formula  case  functional  partial charge on La from IAO population analysis [e]  intrinsic atomic orbital charge on the malonate ligand [e]  mean q_IAO per H₂O ligand [e]  partial charge on the most positive H atom from intrinsic atomic orbital analysis [e]
aqueous [La(C3H2O4)(H2O)8]⁺  capped square antiprismatic, singlet, ligand bound by 1 carboxyl O; ligand, in any protonation state: malonate  ωB97M-V/SMD//B3LYP-D4 with no outer waters  1.70  -1.52  0.10  0.425